| Formula | System | Method | Remark | E<sub>mean</sub> over all O sites − E<sub>min</sub> (lowest found), charge state +1 [eV] | σ(E) across all O sites at charge +1 [eV] |
|---|---|---|---|---|---|
| interstitial H in amorphous In-Sn oxide (In:Sn = 9:1) | 153-atom sample no. 3 | DFT-r2SCAN | a learned potential made the glass; not checked against measurements | 0.75 | 0.40 |